When a Si atom (bonded to 3 H and Cl, and to N of the surface) of intact adsorbed SiH3Cl on clean (100) surface of TiN (at a coverage of 0.86/nm²) is calculated with RPBE ΔSCF on r²SCAN+rVV10 geometries (remark: not checked against measurements; at best metastable, as a reacted form is lower), the ΔBE(Si 2p3/2) vs. Si bonded to 3 H and Cl in SiH3Cl(g) (adsorbate-free surface work function added) is -3.41 eV. We ran DFT-r2SCAN on a Ga atom (bonded to 5 O at 1.89 to 2.09 Å) in amorphous GaZnO_x (Ga/Zn = 5/1) (sample 8, generated by quenching, no defect introduced) (remark: such values missed their lab check; a learned potential made the glass) and found that its nuclear quadrupole coupling constant C_Q of ⁷¹Ga is -7.2 MHz and its asymmetry ηQ of the quadrupole coupling tensor is 0.64. When a single Os atom adsorbed on Rh(111) is calculated with DFT-PBEsol (remark: the same calculation in r2SCAN+rVV10 missed its lab check on metal adatoms; functionals disagree on its spin), the E_ads (vs. isolated atom, negative = bound) is -6.233 eV. When perovskite (SrTiO3)_8 containing 2 Sr-site Bi and 2 Ti-site Sc (one SQS cell, zero stress, Cc symmetry) is calculated with r²SCAN+rVV10 (remark: not checked against measurements), the average Bi bond length is 2.305 Å, the shortest Bi bond length is 2.222 Å, the CN_eff(Bi) is 4.2, the maximum displacement of bismuth atoms from their ideal sites is 0.44 Å, the average Sr bond length is 2.683 Å and the shortest Sr bond length is 2.486 Å.